Calculated properties

compound & symmetry & case & functional & remark & result \\
\hline
VMo2GeSi5 & Cm, #8 & (010) facet, 9.0 Å thick film & r2SCAN & doubtful: it includes the strain energy of another functional's geometry & surface energy γ 2.1 J m⁻² \\
Bi2Sb2Te3Se3 & - & nanosheet & PBE & - & ionisation energy 5.3 eV \\
B2 SrCd & - & (110) facet, 14.0 Å thick film & PBEsol & - & density of states within about 0.2 eV of the Fermi energy 0.746 states/eV per atom \\
GeSi3O8 & P2/m & neutral Si vacancy (site 1 of 2), 48-atom cell, from the pure elements & r2SCAN & doubtful: it includes the strain energy of another functional's geometry & formation energy 15.3 eV \\
L10 NiCu & P4/mmm, #123 & (101) facet, 6.0 Å thick film & MEAM (force field) & - & surface energy γ 1.3 J m⁻² \\
GdFe2Ge2 & I4/mmm, #139 & - & PBEsol & - & calculated band-gap energy 0.0 eV \\
SnGe2N4 & P21/m & (010) surface, 8.0 Å film & PBEsol+D3(BJ) & - & electron affinity 5.5 eV \\
TiVMnFe & P4mm, #99 & - & PBEsol & - & calculated band-gap energy 0.0 eV \\
ordered PbS0.8Se0.2 & R-3m, #166 & - & PET-OMat-S (machine-learned potential) & - & volume 28 A^3/atom \\
SnSi2 & I4/mmm, #139 & (110) facet, 11.8 Å thick film & vdW-DF-cx & - & WF 4.2 eV \\
4H-germanium & - & V_Ge⁰ (site 1 of 2), 32-atom cell, chemical potentials of the pure elements & GFN1-xTB (tight binding) & - & formation energy 0.8 eV \\
SnPbPCl & P2/m & - & PBEsol & - & formation energy per atom -0.4 eV atom⁻¹ \\
FeTi2S4 & C2/m, #12 & (001) facet, 5.1 Å thick film & SevenNet-0 (machine-learned potential) & - & surface energy γ 1.3 J m⁻² \\
silicon dioxide & P-1, #2 & V_O⁰ (site 2 of 3), supercell of 36 atoms, under oxygen-rich conditions & AM05 & doubtful: it includes the strain energy of another functional's geometry & formation energy 5.0 eV \\
ordered W0.25Mo0.75 & R-3m, #166 & - & EAM (force field) & - & volume 16 A^3/atom \\
TiIrSi2 & - & (010)-oriented slab, ca. 9 Å thick, in the ordered crystal's own setting, outermost Si sites occupied by Al & PBEsol & - & WF 4.3 eV \\